Simulation summary

[RPBE ΔSCF on r2SCAN+rVV10 geometries] CoSi₂(111) (bare, Si-Co-Si termination), Sn atom (in Cl2Sn; bonded to 2 Cl, and to Co of the surface) of reacted SnCl4 (split into Cl2Sn (on Co and Si) and 2 × Cl (on Co and Si)), areal coverage of 0.91 per square nanometer (remark: not checked against measurements; other products may be lower): EB(Sn 3d5/2) + Φ(adsorbate-free surface) − EB(Sn 3d5/2 of Sn bonded to 4 Cl in gas-phase SnCl₄) = -3.80 eV
[PBEsol ΔSCF on r2SCAN+rVV10 geometries] clean rutile SnO₂(110), surface Sn atom (bonded to 5 O, and to O of the adsorbate; 1.4 Å below the adsorbate-free surface's top heavy atom; one of 2 alike) beside reacted acetylacetone (enol) (split into C5H7O2 (on Sn) and H (on O)), areal coverage of 0.78 per square nanometer (remark: its lab check passed, but had no case like this; other products may be lower): Sn 3d5/2 core-level shift with respect to the substrate line = 0.19 eV
[r2SCAN ΔSCF on r2SCAN+rVV10 geometries] pristine MgO(100), Sn atom (bonded to 4 N, and to O of the surface) of intact adsorbed Sn(NMe2)4, areal coverage of 0.71 per square nanometer (remark: not checked against measurements): core-level Sn 3d5/2 binding-energy shift relative to Sn bonded to 4 N in gaseous Sn(NMe2)4 = -0.50 eV, initial-state part of the Sn 3d5/2 shift (relative to Sn bonded to 4 N in gaseous Sn(NMe2)4) = 0.40 eV, final-state (screening) part of the Sn 3d5/2 shift (relative to Sn bonded to 4 N in gaseous Sn(NMe2)4) = -0.90 eV
[PBEsol ΔSCF on r2SCAN+rVV10 geometries] hydroxylated α-cristobalite SiO₂(101) (single silanols, 4.9 OH/nm²), Sn atom (in C5H15N2O3Sn; bonded to O and 2 N, and to O of the surface) of the adsorbed product of the step O-SnMe(NMe2)2* + O3 → O-Sn(NMe2)2(OOOMe)* (earlier: SnMe(NMe2)3 binds at O-H and loses NMe2 as HNMe2), areal coverage of 0.61 per square nanometer (remark: not checked against measurements; the product may have lower forms): core-level Sn 3d5/2 binding-energy shift (relative to Sn bonded to 3 N and C in gaseous SnMe(NMe2)3) = 1.43 eV